TiSi3O8 in Cmmm by DFT-PBEsol → ρ_calc 4.243 g cm⁻³, mean distance to the closest neighbouring atom 1.794 Å, lattice parameter a 6.026 Å, cell parameter along the b axis 6.122 Å, c-axis length 5.519 Å, average nearest-neighbor distance at the 6-coordinate Ti site 1.920 Å
CaAgZnSi₂ in I-4m2 by MACE-MPA-0 (machine-learned potential) → elastic tensor component C44 38.42 GPa, νH 0.282, longitudinal sound velocity vl (polycrystalline) 5.003 km s⁻¹, transverse acoustic velocity vT in polycrystalline form 2.757 km s⁻¹, Debye temperature ΘD from the average sound velocity 344.4 K
Mg₃Zr₂TaZn₃Sn₃ in P-1, P-1-ordered, unlike-pair fraction 44% by GAM → density of states N(E) averaged over approximately EF ± 0.4 eV 0.450 states/eV per atom
CaCuAuGeS₄ in C2 by DFT-HSE06 → calculated energy gap 1.2 eV
MoWCoNi₂Si₄ in C2, under an applied pressure of 12 GPa by DFT-HSE06 → volume per atom 13 Å³ per atom
Ti₂VS₃Se₃ in Cm by rev-vdW-DF2 → volume per atom 20 Å³ per atom
Ni2Cu7 in Immm by AM05 → density of states N(E) averaged over approximately EF ± 0.2 eV 0.669 states/eV per atom
Ti₂ZrMoSe₈ in C2/m by r²SCAN+rVV10 → density of states N(E) averaged over approximately EF ± 0.4 eV 0.308 states/eV per atom, degree of spin polarisation around EF 50.56 %, largest local spin magnetic moment μ_spin 1.598 μB